Simulation summary

cubic Au₃Cd [Pm-3m] | PBEsol (remark: not checked against measurements) | EPC constant λ 0.302 | λ_tr 0.336 | ω_ln (log-averaged phonon frequency) 7.68 meV
dissociation of [Ni(CH₂N₅)(H₂O)₅]⁺ into [Ni(CH₂N₅)(OH)(H₂O)₄] and H⁺ in aqueous solution, ligand, in any protonation state: 5-aminotetrazolate | ωB97M-V/SMD//B3LYP-D4 with 12 explicit outer waters (remark: this method missed its lab check; the method's mean absolute error on like measurements is 1.6 log units) | negative base-10 logarithm of the acid dissociation constant at 25 °C 9.8 | ΔG° of reaction at 25 °C 56.1 kJ mol⁻¹
cubic Al [Fm-3m], substitutional Rh on the Al site at the (111) intrinsic stacking fault | r²SCAN (VASP) (remark: not checked against measurements; the reference site may not be converged) | ΔE_seg (site adjacent to the fault plane, nearest position, negative = segregation favored) 0.075 eV | E_seg at the most stable site near the fault, negative for binding -0.060 eV
free-standing (001) slab of monoclinic (P21/c) HfO₂ with 8 cation layers, 2 O replaced by 2 F apiece on each surface per 26 Å² cell | r²SCAN+rVV10 (remark: the same calculation in HSE06 missed its lab check; the k-mesh can miss a band edge) | ionization energy from the bulk VBM averaged over both surfaces 9.48 eV
amorphous InGaZnO₄ with a low mass density of 5.53 g cm⁻³, O atom (bonded to 4 In; 3.82 Å from the defect) at interstitial H (charge -1; as a hydroxyl; nearest metals Zn at 2.4 Å, Ga at 2.5 Å, In at 2.5 Å, In at 2.8 Å and Ga at 3.2 Å) | r²SCAN (remark: not checked against measurements; a learned potential made the glass; metals trap two of the electrons, and in HSE06 such forms are almost never as stable as charge +1; includes a lasting rearrangement of the glass; without the cell's charged background, about 0.2 eV higher per unit of positive charge; with the core hole its sign may differ) | initial-state oxygen 1s core-electron binding energy minus its mean value in the film without defects -0.06 eV | initial-state contribution to the O 1s binding energy shift, referenced to the same atom with no defect present 0.10 eV
molybdenite (MoS₂) [P6₃/mmc], Ar interstitial, under the most favourable growth conditions for the dopant, Δμ_Ar = 0 eV relative to the elemental phase | r²SCAN+rVV10 with HSE06 band edges (remark: a lower state may be missing; not converged with the cell's size; not checked against measurements) | formation energy at the VBM for charge state 0 3.85 eV | midgap formation energy 3.85 eV
wurtzite Al₀.₆₇Sc₀.₃₃N(0001) thin-film capacitor with its top and bottom Pt(111) electrodes shorted together, 8 cation planes thick, ordered alloy with zigzag chains of the rarer cation, fcc Pt strained to fit the film, abrupt single-domain model, with 2/3 N added for each outermost cation at its top interface, polarized toward the top interface | PBEsol on r²SCAN+rVV10 geometries (remark: not checked against measurements; includes any change in the interface's reconstruction) | formation energy with respect to the stoichiometric interface and N₂ at 0 K, without corrections 0.50 eV per N added
Sb adatom on free-standing 1L 1H-WS₂ with one V_W point defect | r²SCAN+rVV10 (remark: this method missed its lab check) | binding energy at the most stable site, relative to the free atom (positive = bound) 3.68 eV | penetration transition-state energy vs. free atom -1.17 eV | E_f at the lowest-energy site (μ_Sb = bulk Sb) -0.89 eV | ΔE_TS for passing through the sheet (ref. bulk Sb) 1.62 eV | energy change from an adatom on the pristine sheet to the most stable site -3.45 eV | ΔE_TS for passing through the sheet (ref. adatom on pristine sheet) -0.93 eV
NH-substituted 1T-PtSe₂ single layer, NH on the Se sublattice, free-standing | rev-vdW-DF2 (remark: not checked against measurements) | formation energy when neutral (from N2 gas, H2 gas and solid Se) 1.24 eV
cubic Cu [Fm-3m], [011] step on the (100) surface, unreconstructed monatomic step, vicinal (11 -1 1) surface, terrace width 13.9 Å, Cu atom with coordination number 7 (cutoff 3.03 Å) | PBEsol | displacement Δz from the ideal bulk site along the outward normal of the vicinal surface -0.12 Å | mean bond-length relaxation (d − d_bulk)/d_bulk -1.8 % | centre of gravity of the occupied d states referenced to the Fermi energy -2.41 eV
elementary step Al(acac)(N(CH₃)₂)2* → Al(acac)(N(CH₃)₂)* + N(CH₃)₂* over Al₃Sc(111) with mixed Al/Sc termination, acac: acetylacetonate | rev-vdW-DF2 (remark: this method puts whole depositions too far uphill) | reaction energy E_rxn, non-interacting separate adsorbates -0.08 eV
wurtzite AlN doped with 33.3% Lu on the cation sites, (0001) growth plane, -3% biaxial strain, disorder represented by a single quasi-random Al₃₂Lu₁₆N₄₈ supercell | PBEsol (remark: the same calculation in r2SCAN+rVV10 missed its lab check) | ion-clamped dielectric constant perpendicular to c 5.52 | electronic contribution-only relative permittivity ε_∞,33, 3 ∥ c 5.66
Pca2₁ ZrO₂ with 3.12% Ta on cation sites and 1.56% N on anion sites, σ = 0, single SQS configuration, Zr₃₁TaO₆₃N | r²SCAN+rVV10 | cell volume per cation 33.83 Å³ | mean polar displacement of the anions from their fluorite sites 0.286 Å
clean Co(0001), surface Co atom (bonded to 9 Co, and to S of the adsorbate; level with the adsorbate-free surface's top heavy atom) beside reacted thiophene (rearranged), at a coverage of 1.19/nm² | r²SCAN ΔSCF on r²SCAN+rVV10 geometries (remark: its lab check passed, but had no case like this; other products may be lower; about the mean of a spin-split line) | ΔBE(Co 2p3/2) vs. the substrate peak -0.03 eV | ΔBE_initial(Co 2p3/2) vs. substrate peak -0.10 eV | core-hole screening contribution to the Co 2p3/2 BE shift relative to the substrate signal 0.07 eV
elementary step AlH₃(N(CH₃)₃)* → AlH₂(N(CH₃)₃)* + H* over the Ru(0001) slab | optB88-vdW//rev-vdW-DF2 (remark: this method puts whole depositions too far uphill) | reaction energy E_rxn, non-interacting separate adsorbates 0.01 eV
PdAl [P213], interstitial O | LAK + defect scattering theory (remark: not checked against measurements) | dilute-limit defect resistivity per at.% 44.8 μΩ cm per at.%